Computed values

r²SCAN predicts that Fe$_{3}$Co$_{2}$Pt$_{7}$Ni$_{2}$ (space group P4/mmm) has a c$_{13}$ of 172.0 GPa, a c$_{33}$ of 310.8 GPa, a c$_{44}$ of 115.2 GPa, a maximum site-projected spin moment of 3.279 μB and a Poisson's ratio from the Hill-averaged bulk and shear moduli of 0.313.